Computed values

Task: estimate the r²SCAN+rVV10 result for Zr2Pt2Se5Te3 (Pm) (remark: doubtful: it includes the strain energy of another functional's geometry).
Answer: formation energy -0.82 eV/atom

Q: What does HSE06 give for Cs2AgSnBr5Cl (No. 107)?
A: The formation energy is -1.28 eV/atom.

Q: What does LDA give for ordered Ga0.5Al0.5Sb (No. 8) (remark: doubtful: it includes the strain energy of another functional's geometry)?
A: The formation energy is 0.02 eV/atom.

Q: What does PET-OMAD-S (machine-learned potential) give for MgCdBeZnS4 (No. 82)?
A: The formation energy is -0.96 eV/atom.

Q: What does PET-MAD-S 1.6 (machine-learned potential) give for Hf5Pt3 (No. 115)?
A: The formation energy is -0.73 eV/atom.

Q: What does BEEF-vdW give for ScHf2VC4 (P2/m)?
A: The formation energy is -0.68 eV/atom.

Task: estimate the GGA-PBEsol result for Au3AgIn3Bi2 (No. 20).
Answer: formation energy -0.09 eV/atom

Q: What does vdW-DF3-opt1 give for AgH4C2N3S2 (No. 14) (remark: doubtful: it includes the strain energy of another functional's geometry)?
A: The formation energy is -0.15 eV/atom.

Task: estimate the r²SCAN result for Ca2MoAgO6 (No. 12).
Answer: formation energy -2.26 eV/atom

Task: estimate the vdW-DF-cx result for Rh4CuNiAl6 (No. 12) (remark: doubtful: it includes the strain energy of another functional's geometry).
Answer: formation energy -0.83 eV/atom

Q: What does mBEEF give for LiIr2CuO6 (R3)?
A: The formation energy is -0.93 eV/atom.

Task: estimate the SOGGA result for CeCoNiSb2 (No. 129) (remark: doubtful: it includes the strain energy of another functional's geometry).
Answer: formation energy -0.62 eV/atom

Q: What does PET-MAD-S 1.6 (machine-learned potential) give for KZnP (No. 187)?
A: The formation energy is -0.61 eV/atom.

Q: What does AM05 give for Mg3ZnTi2Si2O12 (No. 1) (remark: doubtful: it includes the strain energy of another functional's geometry)?
A: The formation energy is -2.66 eV/atom.

Q: What does BEEF-vdW give for tetragonal rutile vanadium dioxide?
A: The formation energy is -2.38 eV/atom.
Experimentally, it has a formation enthalpy of -713 kJ/mol (tetragonal).

Task: estimate the r²SCAN result for Mg3Y2CuAu (No. 5) (ordered variant in C2).
Answer: formation energy -0.35 eV/atom